Calculated properties

| Formula | Symmetry | System | Theory | Remark | Result | experiment |
|---|---|---|---|---|---|---|
| NbVO5 | Cm, monoclinic | (010) surface, 5.6 Å slab | DFT-PBEsol | - | ionization energy 6.58 eV | - |
| anti-NiAs-type niobium nitride | - | neutral nitrogen self-interstitial, supercell of 36 atoms, under niobium-rich conditions | DFT (r2SCAN) | - | defect formation energy 7.03 eV | - |
| Hf3ZrO8 | I-42m | neutral Zr-on-Hf antisite (4-fold site), 24-atom cell | DFT (LDA) | - | calculated widest gap near the Fermi level 4.247 eV; calculated gap between filled and empty levels 4.247 eV | - |
| HfPtSi2 | Pmn2_1, orthorhombic | (100) surface, 4.1 Å slab | AM05 | - | work function 4.39 eV | - |
| CsBrF6 (cesium hexafluorobromate) | R-3, rhombohedral | (11-20) surface, 11.9 Å slab | DFT-PBE | doubtful: it includes the strain energy of another functional's geometry | surface energy 0.05 J/m2 | - |
| LiIr | P-6m2, hexagonal | substitutional cobalt impurity at the iridium site, 1 in every 18 substituted | SevenNet-0 (machine-learned potential) | - | substitution energy 0.32 eV | - |
| RhRu2 | P-3m1, trigonal | - | DFT (LDA) | - | volume 13.2 Å³/atom | - |
| hP12-WB2 | P63/mmc | C substituting for B (site 2 of 3), 3.12% C | DFT (r2SCAN) | - | lattice constant a 3.002 Å; lattice constant c 14.04 Å; mean distance from the doped site to its 3 nearest neighbours 1.685 Å; change in volume per atom -0.248 % | - |
| Ni5Te8 | P-3m1, trigonal | substitutional cobalt impurity at the nickel site (site 3 of 3), 1 in every 10 substituted | DFT-PBE | - | substitution energy -0.02 eV | - |
| B2 HfCo | Pm-3m, cubic | (110) surface, 8.9 Å slab | DFT-PBE | - | density of states within about 0.2 eV of the Fermi level 0.698 states/eV per atom; largest spin moment on one atom 0.039 μB | - |
| spinel ZnSc2O4 | - | - | r2SCAN+D3(BJ) | - | volume 11.8 Å³/atom | - |
| α-quartz germanium dioxide | P3_221, trigonal | (0001) surface, 11.4 Å slab | HSE06@PBE | - | calculated smallest direct gap 5.696 eV | bulk GeO2 (hexagonal, quartz type, P3121): band gap 6.6 eV |
| 3R-Nb2CS2 | - | free-standing 2D crystal, 1 ML | DFT (LDA) | - | density of states within about 0.2 eV of the Fermi level 0.309 states/eV per atom | - |
| GeSb2Se4 | R3m | sheet, 1 layer | vdW-DF2 | - | energy of formation -0.24 eV/atom | - |
| ordered Si0.5Sn0.5 | P-6m2, hexagonal | (0001) surface, 13.9 Å slab, dangling bonds saturated with H | DFT-PBEsol | - | ionization energy 4.34 eV | - |
| CdSe | Fm-3m | (001) surface, 17.2 Å film | DFT-PBEsol | - | work function 5.16 eV | - |
| Ni12Al2BiSb | Fmm2, orthorhombic | substitutional zinc impurity at the aluminum site, 1 in every 4 substituted | DFT-PBEsol | - | lattice constant a 8.297 Å; lattice constant b 10.42 Å; lattice constant c 8.820 Å; mean distance from the doped site to its 12 nearest neighbours 2.552 Å; change in volume per atom -0.052 % | - |
| Ru2B3 | P6_3/mmc, hexagonal | - | DFT (LDA) | - | density of states within about 0.4 eV of the Fermi level 0.212 states/eV per atom | - |
| Ca3H2I4 | I4/mmm, tetragonal | (100) surface, 4.5 Å slab | DFT (r2SCAN) | - | surface energy 0.23 J/m2 | - |
| chalcopyrite CuTlSe2 | - | (110) surface, 8.3 Å slab | PET-OMat-S (machine-learned potential) | - | surface energy 0.28 J/m2 | - |
| rutile titanium dioxide | P4_2/mnm, tetragonal | (100) surface, 11.5 Å slab | DFT (LDA) | - | calculated smallest direct gap 2.019 eV | bulk TiO2 (rutile, P42/mnm): smallest direct gap 3.2 eV |
| Mn3Sn | P6_3/mmc, hexagonal | (0001) surface, 6.5 Å slab | DFT-PBE | - | net moment 2.49 μB/atom | - |
| InAs (indium arsenide) | - | slab cut parallel to the (110) plane, thickness ≈ 13 Å, P substituted for the outermost As | DFT-PBEsol | - | calculated smallest direct gap 0.550 eV | - |
| TaNb4VN6 | P-6 | - | MACE-MPA-0 (machine-learned potential) | - | elastic constant C44 72.23 GPa; highest zone-centre vibration of the computed cell 573.9 cm⁻¹; energy of mixing from Ta5VN6 and Nb5VN6 in the P-6 structure -4.053 meV/atom; Poisson's ratio (Hill average) 0.359; longitudinal speed of sound in a polycrystal 6.648 km/s; transverse speed of sound in a polycrystal 3.120 km/s | - |